{"formula": "ordered Hf0.5Ti0.5N (11-20) surface", "sg": "No. 194", "case": "t_film = 4.6 Å", "xc": "optB88-vdW", "remark": "doubtful: it includes the strain energy of another functional's geometry", "surface formation energy [J/m²]": 2.90}
{"formula": "PdRh (11-20) surface", "sg": "No. 156", "case": "t_film = 6.8 Å", "xc": "PET-OMat-S (machine-learned potential)", "surface formation energy [J/m²]": 1.83}
{"formula": "Al2Co3Ti2 (11-20) surface", "sg": "No. 160", "case": "t_film = 4.1 Å", "xc": "PET-OMat-S (machine-learned potential)", "surface formation energy [J/m²]": 1.66}
{"formula": "Ag2MgSe4Te (1 1 0) surface", "sg": "No. 74", "case": "t_film = 13.9 Å", "xc": "DFT (PBEsol)", "surface formation energy [J/m²]": 0.33}
{"formula": "MoP4TaW2 (11-20) surface", "sg": "No. 187", "case": "t_film = 4.8 Å", "xc": "DFT (PBEsol)", "surface formation energy [J/m²]": 2.50}
{"formula": "VFe2Pd6", "sg": "Fmmm", "case": "(010) surface, 11.2 Å film", "xc": "MS0", "remark": "doubtful: it includes the strain energy of another functional's geometry", "surface formation energy [J/m²]": 1.39}
{"formula": "Ag3GaSr (1 0 0) surface", "sg": "No. 107", "case": "t_film = 7.0 Å", "xc": "r2SCAN+SOC", "surface formation energy [J/m²]": 0.81}
{"formula": "Co4Ti3V (1 1 0) surface", "sg": "No. 123", "case": "t_film = 4.1 Å", "xc": "SevenNet-0 (machine-learned potential)", "surface formation energy [J/m²]": 1.53}
{"formula": "BMg2 (11-20) surface", "sg": "No. 164", "case": "t_film = 6.3 Å", "xc": "DFT (PBEsol)", "surface formation energy [J/m²]": 1.24}
{"formula": "alpha-P4Ru (0 1 0) surface", "case": "t_film = 9.3 Å", "xc": "r2SCAN meta-GGA", "surface formation energy [J/m²]": 1.90}
{"formula": "BMg3N3 (0001) surface", "sg": "No. 176", "case": "t_film = 11.2 Å", "xc": "PBEsol+D3(BJ)", "remark": "doubtful: it includes the strain energy of another functional's geometry", "surface formation energy [J/m²]": 1.33}
{"formula": "Sr2CaAu", "sg": "Pnma", "case": "(001) surface, 10.7 Å film", "xc": "DFT (PBEsol)", "surface formation energy [J/m²]": 0.61}
{"formula": "O4Rb2U (1 0 0) surface", "sg": "No. 139", "case": "t_film = 10.8 Å", "xc": "PET-OMat-S (machine-learned potential)", "surface formation energy [J/m²]": 0.50}
{"formula": "NNi2Ti6 (1 1 0) surface", "sg": "No. 12", "case": "t_film = 11.4 Å", "xc": "r2SCAN meta-GGA", "surface formation energy [J/m²]": 2.39}
{"formula": "CsCuF3 (1 0 1) surface", "sg": "No. 127", "case": "t_film = 11.7 Å", "xc": "SOGGA", "remark": "doubtful: it includes the strain energy of another functional's geometry", "surface formation energy [J/m²]": 0.33}
{"formula": "Cu5In (10-10) surface", "sg": "No. 189", "case": "t_film = 4.0 Å", "xc": "DFT-LDA", "remark": "doubtful: it includes the strain energy of another functional's geometry", "surface formation energy [J/m²]": 2.20}
{"formula": "ordered In0.8Al0.2Sb (1 0 0) surface", "sg": "No. 119", "case": "t_film = 4.6 Å", "xc": "DFT-LDA", "remark": "doubtful: it includes the strain energy of another functional's geometry", "surface formation energy [J/m²]": 0.47}
{"formula": "Ni2CuAl2", "sg": "R3m", "case": "(11-20) surface, 8.0 Å film", "xc": "DFT-LDA", "remark": "doubtful: it includes the strain energy of another functional's geometry", "surface formation energy [J/m²]": 1.89}
{"formula": "Ge2IrLaSi (1 0 0) surface", "sg": "No. 107", "case": "t_film = 4.4 Å", "xc": "HSE06 hybrid DFT", "remark": "doubtful: it includes the strain energy of another functional's geometry", "surface formation energy [J/m²]": 1.25}
{"formula": "Mn2O6Zn (10-11) surface", "sg": "No. 162", "case": "t_film = 11.9 Å", "xc": "HSE06 hybrid DFT", "remark": "doubtful: it includes the strain energy of another functional's geometry", "surface formation energy [J/m²]": 0.51}
{"formula": "BaBiFS2 (1 0 0) surface", "sg": "No. 129", "case": "t_film = 6.3 Å", "xc": "vdW-DF3-opt1", "remark": "doubtful: it includes the strain energy of another functional's geometry", "surface formation energy [J/m²]": 0.76}
{"formula": "Ni4Ti (1 1 0) surface", "sg": "No. 87", "case": "t_film = 4.0 Å", "xc": "MS1", "remark": "doubtful: it includes the strain energy of another functional's geometry", "surface formation energy [J/m²]": 2.75}
{"formula": "Ge6Ta2W (0 0 1) surface", "sg": "No. 21", "case": "t_film = 13.4 Å", "xc": "HSE06 hybrid DFT", "remark": "doubtful: it includes the strain energy of another functional's geometry", "surface formation energy [J/m²]": 1.75}
{"formula": "GeLaTi (1 0 0) surface", "sg": "No. 129", "case": "t_film = 4.1 Å", "xc": "HSE06 hybrid DFT", "remark": "doubtful: it includes the strain energy of another functional's geometry", "surface formation energy [J/m²]": 1.17}